Computed values

1. K2ZrRe2N6 [#12]: r²SCAN shifted to the HSE06 gap refractive index at 589 nm for light polarized nearly perpendicular to the ab plane 2.55, RI at 589 nm (vibration direction 3° from a) 2.95, RI at 589 nm (along b) 3.00
2. C10H12CuN6S2 [P21/c]: r²SCAN+rVV10 shifted to the HSE06 gap refractive index (589 nm, 33° from c) 1.68, RI at 589 nm (along b) 1.69, RI at 589 nm (vibration direction 29° from a) 1.98